formula & symmetry & method & remark & lowest zone-centre optic mode frequency (negative when imaginary) [cm-1] \\
\hline
MnNbO4 & I-4m2 & PET-OMat-S (machine-learned potential) & doubtful: it relaxed to a cell whose proportions differ from the given one's by over 8% & 105.1 \\
Mo2S2SeTe & Pm & MACE-MPA-0+D3(BJ) (machine-learned potential) & - & 89.09 \\
Pt2Pd2Ni5 & C2/m & PET-OMat-S (machine-learned potential) & - & 98.11 \\
LaNb2Al4 & I4/mmm & PET-MAD-S 1.6 (machine-learned potential) & - & 114.0 \\
MgZr2Ti & P4/mmm & DFT-PBEsol & - & 111.1 \\
Rh3Ga & Pm-3m & PET-OMat-S (machine-learned potential) & - & 131.3 \\
Fr2GeAs2 & Ibam & DFT-PBEsol & - & 29.74 \\
BaPtTe & P63/mmc & DFT-PBEsol & - & 46.43 \\